Calculated properties

compound; case; theory; remark; result
bare TiN(100) slab; "MoO2Cl2 adsorbed on a full inhibitor layer of butanethiol (bound by BuSH → C4H9S* + ½ H2; 5.6 per nm²), A = 1.78 nm² per cell"; r2SCAN+rVV10; the reference layer relaxed to a lower form; "closest Mo···H contact, Mo of the molecule to H of an inhibitor 2.93 Å; height of the precursor Mo atom above the topmost heavy atom of the undisturbed layer 3.1 Å; net molecular charge in the adsorbed state (Bader partitioning) -0.21 e"
bare Mo(110) slab; reaction Ru(cymene)(chd) → Ru(chd)* + cymene* (Ru(cymene)(chd) = (1,3-cyclohexadiene)(p-cymene)ruthenium), surface cell area 1.12 nm², p = 10 Pa; transition-state theory on rev-vdW-DF2//r2SCAN+rVV10; "this method missed its lab check on sticking probabilities; a by-product's leaving isn't counted; a higher saddle may lie on the way; crowded by its periodic images; the adsorbed molecule has a nearly broken bond; the product can fall back, so it assumes a further step that takes 1 s; with estimated vibrations"; "log10 of net reaction events per site per second at 150 °C, disregarding competing reactions -18.4; log10 of net reaction events per site per second at 250 °C, disregarding competing reactions -14.6; log10 of net reaction events per site per second at 350 °C, disregarding competing reactions -11.9; log10 of net reaction events per site per second at 450 °C, disregarding competing reactions -10.0"
bare Ru(0001) slab; "(2,4-dimethylpentadienyl)(ethylcyclopentadienyl)ruthenium adsorbed on a full inhibitor layer of ethanol (bound by EtOH → C2H5O* + ½ H2; 5.7 per nm²), surface cell area 1.57 nm², p = 10 Pa"; transition-state theory on rev-vdW-DF2//r2SCAN+rVV10; "not checked against measurements; with estimated vibrations"; log10 of the equilibrium fractional coverage of the molecular (non-dissociated) precursor state at 250 °C, ignoring its reactions -10.8
amorphous SiO₂ with 4.1 OH/nm²; "reaction O-H* + ZrCp(NMe2)3 → O-Zr(C5H5)(NMe2)2* + HNMe2 (ZrCp(NMe2)3 = (cyclopentadienyl)tris(dimethylamido)zirconium) at a full inhibitor layer of (dimethylamino)trimethylsilane (bound by SiMe3(NMe2) + H* → SiC3H9* + C2H7N; 2.8 per nm²), less one molecule per cell,, A = 1.45 nm² per cell"; r2SCAN+rVV10; "an unconfirmed saddle; one patch of a glass that a learned potential made; the slab has a lower form"; "d(H–N) of the reacting pair at the TS 1.26 Å; d(Zr–O) of the reacting pair at the TS 3.87 Å; d(O–H) of the reacting pair at the TS 1.25 Å; d(Zr–N) of the reacting pair at the TS 2.23 Å"
bare W(110) slab; "bis(acetylacetonato)dioxomolybdenum adsorbed on a full inhibitor layer of (dimethylamino)trimethylsilane (bound by SiMe3(NMe2) → SiC5H14N* + ½ H2; 2.0 per nm²), less one molecule per cell,, surface cell area 1.48 nm², p = 10 Pa"; transition-state theory on rev-vdW-DF2//r2SCAN+rVV10; "not checked against measurements; with estimated vibrations"; log10 of the equilibrium fractional coverage of the molecular (non-dissociated) precursor state at 250 °C, ignoring its reactions 0.0
AlN(0001) surface (3/4 ML NH₂ + 1/4 ML NH₃ atop Al) bearing N-MoO₂Br* formed from N-H* and MoO₂Br₂ with release of HBr; reaction MoO2Br* + H2 → MoHO2* + HBr, surface cell area 1.00 nm², p = 10 Pa; transition-state theory on ωB97M-V//r2SCAN+rVV10; "not checked against measurements; an unconfirmed saddle; the adsorbed by-product has given its proton to another atom; the polar slab has an unscreened field; the precursor's own reaction is doubtful; with estimated vibrations"; log10 of the reverse rate constant in s⁻¹ at 250 °C 9.5
amorphous Si₃N₄ surface with 4.3 NH₂ nm⁻² and 4.3 NH nm⁻²; "reaction [C8H17O3P]H* + Hf(NMe2)4 → [C8H17O3P]Hf(NMe2)3* + HNMe2 (Hf(NMe2)4 = tetrakis(dimethylamido)hafnium) at a full inhibitor layer of octylphosphonic acid (bound by OctPO3H2 + NH2* → PC8H18O3* + NH3; 4.3 per nm²), less one molecule per cell,, A = 1.16 nm² per cell"; rev-vdW-DF2//r2SCAN+rVV10; "not checked against measurements; its edge-sharing tetrahedra may be unusually reactive; one patch of a glass that a learned potential made; the reference layer relaxed to a lower form; the slab has a lower form"; "ΔE, separated reactants → adsorbed products -0.01 eV; ΔE_rxn (separated reactants → separated products) 0.55 eV"
hydroxylated monoclinic ZrO₂(1̄11) with 4.5 bridging OH nm⁻²; reaction O-H* + Ru(EtCp)(dmpd) → O-Ru(EtCp)* + Hdmpd (Ru(EtCp)(dmpd) = (2,4-dimethylpentadienyl)(ethylcyclopentadienyl)ruthenium), A = 1.33 nm² per cell; optB88-vdW//r2SCAN+rVV10; not checked against measurements; "ΔE, separated reactants → adsorbed products -0.67 eV; ΔE_rxn (separated reactants → separated products) 0.22 eV; byproduct desorption energy, E_des 0.89 eV"
uncovered Ru(0001) versus amorphous Si₃N₄ with surface densities of 4.3 F and 4.3 NH per nm²; initial uptake of bis(ethylcyclopentadienyl)ruthenium with no inhibitor, precursor pressure at the surface 10 Pa; transition-state theory on r2SCAN+rVV10 (no better than guessing on published processes); "this method missed its lab check on sticking probabilities; first steps on ideal surfaces, not a film's selectivity; one patch of a glass that a learned potential made; the limits are for a further step that takes 1 s or no time; the slab has a lower form; this approach missed its lab check on selectivity; uptake on Ru(0001) may be too high"; "lower bound of log₁₀(rA/rB) with A = Ru(0001) and B = fluorinated Si₃N₄ at 150 °C 24.2; upper bound on log10 of the ratio of the uptake rate on Ru(0001) to that on fluorinated Si₃N₄ at 150 °C 27.0"
amorphous Ta₂O₅ with 4.7 OH/nm²; "reaction O-[C5H13O2Si]* + MoCl5 → O-MoCl4* + [C5H13O2Si]Cl at a full inhibitor layer of trimethoxy(propyl)silane (bound by Si(nPr)(OMe)3 + H* → SiC5H13O2* + CH4O; 1.6 per nm²), less one molecule per cell,, surface cell area 1.27 nm², p = 10 Pa"; transition-state theory on optB88-vdW//r2SCAN+rVV10; "not checked against measurements; a higher saddle may lie on the way; from a constrained structure, not a true saddle; one patch of a glass that a learned potential made; the slab has a lower form; with estimated vibrations"; log10 of the forward rate constant from the adsorbed state (s⁻¹) at 400 °C -9.8
amorphous HfO₂ with 6.7 OH/nm²; "reaction Hf(NMe2)4 → HfC8H24N4(H)* (in which the surface's O-H bond parts, with what it took from the surface in brackets; Hf(NMe2)4 = tetrakis(dimethylamido)hafnium) at a full inhibitor layer of p-toluidine (bound by toluidine + OH* → C7H8N* + H2O; 4.2 per nm²), less one molecule per cell,, surface cell area 1.19 nm², p = 10 Pa"; transition-state theory on HSE06-D3(BJ)//r2SCAN+rVV10; "not checked against measurements; one patch of a glass that a learned potential made; with estimated vibrations"; "activation energy for reaction out of the adsorbed state from the Arrhenius equation at 250 °C 0.69 eV; log10 of the forward rate constant from the adsorbed state (s⁻¹) at 250 °C 2.4; log10 of the reverse rate constant in s⁻¹ at 250 °C 10.4; log10 of the gross forward rate per site in s⁻¹ at 250 °C, not corrected for the reverse reaction -4.9"
bare a-Al₂O₃; "reaction [C6H6N]* + HfCl4 → Cl* + [C6H6N]HfCl3 at a full inhibitor layer of aniline (bound by aniline → C6H6N* + H*; 2.7 per nm²), surface cell area 1.11 nm², p = 10 Pa"; transition-state theory on rev-vdW-DF2//r2SCAN+rVV10; "not checked against measurements; from a constrained structure, not a true saddle; one patch of a glass that a learned potential made; the products lie above the transition state; with estimated vibrations"; "log10 of net reaction events per site per second at 150 °C, disregarding competing reactions 2.0; log10 of net reaction events per site per second at 250 °C, disregarding competing reactions 1.6; log10 of net reaction events per site per second at 350 °C, disregarding competing reactions 1.1"
a-MoO₃ with 4.1 OH/nm² (Mo native oxide model); "reaction O-H* + MoCl5 → O-MoCl4* + HCl at a full inhibitor layer of (dimethylamino)trimethylsilane (bound by SiMe3(NMe2) + H* → SiC3H9* + C2H7N; 2.7 per nm²), less one molecule per cell,, surface cell area 1.46 nm², p = 10 Pa"; transition-state theory on HSE06-D3(BJ)//r2SCAN+rVV10; "not checked against measurements; from a constrained structure, not a true saddle; one patch of a glass that a learned potential made; the products lie above the transition state; with estimated vibrations"; "activation energy for reaction out of the adsorbed state from the Arrhenius equation at 400 °C 0.93 eV; log10 of the forward rate constant from the adsorbed state (s⁻¹) at 400 °C 6.3; log10 γ (γ = reaction probability per collision) at 400 °C -2.8"
GaN(0001) with three OH and one H₂O per four surface Ga atoms; reaction O-H* + MoO2Cl2 → O-MoOCl2(OH)*, surface cell area 1.05 nm², p = 10 Pa; transition-state theory on optB88-vdW//r2SCAN+rVV10; "r2SCAN+rVV10 missed its lab check on sticking probabilities; includes a rearrangement of the surface; other bonds change too; the polar slab has an unscreened field; the product can fall back, so it assumes a further step that takes 1 s; the slab has a lower form; with estimated vibrations"; "log10 of net reaction events per site per second at 150 °C, disregarding competing reactions -5.3; log10 of net reaction events per site per second at 250 °C, disregarding competing reactions -7.2; log10 of net reaction events per site per second at 350 °C, disregarding competing reactions -8.6; log10 of net reaction events per site per second at 450 °C, disregarding competing reactions -9.7"
amorphous WO3 with 4.1 OH per nm² (a model of tungsten's native oxide); "reaction MoCl5 → MoCl4* + Cl* at a full inhibitor layer of 3-hexyne (bound by hexyne + H* → C6H11*; 2.7 per nm²), less one molecule per cell,, 1.46 nm² cell"; HSE06-D3(BJ)//r2SCAN+rVV10; "not checked against measurements; one patch of a glass that a learned potential made"; "energy of the transition state with respect to the separated reactants -0.05 eV; Ea from the adsorbed state 0.93 eV; ΔETS = ETS(with inhibitor) − ETS(without inhibitor), best site on each surface 0.90 eV; ΔE, separated reactants → adsorbed products -1.07 eV"
model of the native oxide film on cobalt, wurtzite CoO(0001) with bridging OH at a surface density of 5.7 nm⁻²; reaction O-H* + HfCp(NMe2)3 → O-Hf(NMe2)3* + CpH (HfCp(NMe2)3 = (cyclopentadienyl)tris(dimethylamido)hafnium), A = 1.40 nm² per cell; r2SCAN+rVV10; "this method missed its lab check on barriers; a higher saddle may lie on the way; a lower path may exist; includes a rearrangement of the surface"; Ea from the adsorbed state 1.05 eV
bare cubic TaN(100), distorted; "reaction Ru(EtCp)(dmpd) → C14H19Ru* + H* (by C-H scission, with the H going to the surface's N; Ru(EtCp)(dmpd) = (2,4-dimethylpentadienyl)(ethylcyclopentadienyl)ruthenium), A = 1.54 nm² per cell"; rev-vdW-DF2//r2SCAN+rVV10; "r2SCAN+rVV10 missed its lab check on barriers; a higher saddle may lie on the way; a structure isn't fully relaxed; its electronic state is in doubt; the ideal slab's distortion is peculiar to this cell"; energy of the transition state with respect to the separated reactants -0.91 eV
bare C54-TiSi2(001); bis(ethylbenzene)molybdenum adsorbed, 1.57 nm² cell, gas at 10 Pa; transition-state theory on rev-vdW-DF2//r2SCAN+rVV10; "not checked against measurements; a structure isn't fully relaxed; the adsorbed molecule has a nearly broken bond; the slab has a lower form"; log10 of the equilibrium fractional coverage of the molecular (non-dissociated) precursor state at 250 °C, ignoring its reactions 0.0
unpassivated (010)-oriented NiSi (Pnma axes, with b the smallest lattice constant); "reaction [C4H9S]* + Hf(NMe2)4 → NMe2* + [C4H9S]Hf(NMe2)3 (Hf(NMe2)4 = tetrakis(dimethylamido)hafnium) at a full inhibitor layer of butanethiol (bound by BuSH → C4H9S* + H*; 4.4 per nm²), less one molecule per cell,, surface cell area 1.13 nm², p = 10 Pa"; transition-state theory on r2SCAN+rVV10; "not checked against measurements; from a constrained structure, not a true saddle; the reference layer relaxed to a lower form; the slab has a lower form; with estimated vibrations"; log10 γ (γ = reaction probability per collision) at 250 °C -23.3
bare Ru(0001) as against amorphous HfO₂ with 6.7 × 10¹⁴ OH/cm²; initial uptake of methoxo(methyl)bis(methylcyclopentadienyl)hafnium with no inhibitor, precursor pressure at the surface 10 Pa; transition-state theory on r2SCAN+rVV10 (no better than guessing on published processes); "this method missed its lab check on sticking probabilities; first steps on ideal surfaces, not a film's selectivity; one patch of a glass that a learned potential made; this approach missed its lab check on selectivity; uptake on HfO2 may be too low; uptake on Ru(0001) may be too high"; "log10 of the ratio of the uptake rate on Ru(0001) to that on HfO₂ at 250 °C 2.6; log10 of the ratio of the uptake rate on Ru(0001) to that on HfO₂ at 350 °C 3.3"
bare CoSi2(111), ending in a Si-Co-Si trilayer; "tricarbonyl(trimethylenemethane)ruthenium adsorbed on a full inhibitor layer of (dimethylamino)trimethylsilane (bound by SiMe3(NMe2) → SiC5H14N* + H*; 2.7 per nm²), 1.10 nm² cell, gas at 10 Pa"; transition-state theory on rev-vdW-DF2//r2SCAN+rVV10; "not checked against measurements; with estimated vibrations"; log10 of the equilibrium fractional coverage of the molecular (non-dissociated) precursor state at 250 °C, ignoring its reactions -10.3
4H-SiC(0001), with one OH on each top Si atom; methoxo(methyl)bis(methylcyclopentadienyl)hafnium adsorbed, 0.98 nm² cell; rev-vdW-DF2//r2SCAN+rVV10; "not checked against measurements; on the hexagonally stacked one of this polytype's two terraces"; molecular adsorption energy (negative if bound) -0.70 eV
rutile SnO₂(110) bearing 4.7 on-top (terminal) OH and 4.7 bridging OH per square nanometre; "reaction O-[C3H9Si]* + Ru(EtCp)2 → O-Ru(EtCp)* + [C3H9Si]EtCp (Ru(EtCp)2 = bis(ethylcyclopentadienyl)ruthenium) at a full inhibitor layer of (dimethylamino)trimethylsilane (bound by SiMe3(NMe2) + H* → SiC3H9* + C2H7N; 2.3 per nm²), less one molecule per cell,, surface cell area 1.29 nm², p = 10 Pa"; transition-state theory on rev-vdW-DF2//r2SCAN+rVV10; "not checked against measurements; a higher saddle may lie on the way; a product has no bond to the surface, and might desorb; from a constrained structure, not a true saddle; may be too low, as electrons probably enter the slab's coarsely sampled conduction band; other bonds change too; sensitive to the slab's thickness; the true top may be higher; with estimated vibrations"; "log10 of net reaction events per site per second at 150 °C, disregarding competing reactions -42.2; log10 of net reaction events per site per second at 250 °C, disregarding competing reactions -33.5; log10 of net reaction events per site per second at 350 °C, disregarding competing reactions -27.6"
bare Cu(111); "reaction [C4H9S]* + TiI4 → I* + [C4H9S]TiI3 at a full inhibitor layer of butanethiol (bound by BuSH → C4H9S* + ½ H2; 6.1 per nm²), 1.48 nm² cell"; rev-vdW-DF2//r2SCAN+rVV10; "not checked against measurements; a higher saddle may lie on the way; an inhibitor lifts off the surface, over an unknown barrier; includes a rearrangement of the surface; the top may be a constrained point on the way into the layer"; energy of the transition state with respect to the separated reactants 1.70 eV
Cu2O(100) with 5.6 bridging OH per nm² (a model of copper's native oxide), carrying the product of O-H* + CoCp2 → O-Co(C5H5)* + CpH; reaction Co(C5H5)* + H2 → CoH* + CpH, 1.43 nm² cell; rev-vdW-DF2//r2SCAN+rVV10; "not checked against measurements; its electronic state is in doubt; the precursor's own reaction is doubtful"; "ΔE_rxn (separated reactants → separated products) 1.59 eV; byproduct desorption energy, E_des 1.89 eV"
amorphous TiO₂ surface with 4.1 OH per nm², after Ru(cymene)(chd) adsorption via H transfer from O-H* to chd, giving O-Ru(cymene)(chd·H)*; reaction Ru(cymene)(chd·H)* + H2 → RuH(cymene)* + chd·H2, A = 1.46 nm² per cell; rev-vdW-DF2//r2SCAN+rVV10; "not checked against measurements; one patch of a glass that a learned potential made"; "ΔE, separated reactants → adsorbed products 0.40 eV; ΔE_rxn (separated reactants → separated products) 1.20 eV; overall reaction energy, separated reactants to separated products (annealed surface) 1.10 eV; byproduct desorption energy, E_des 0.79 eV"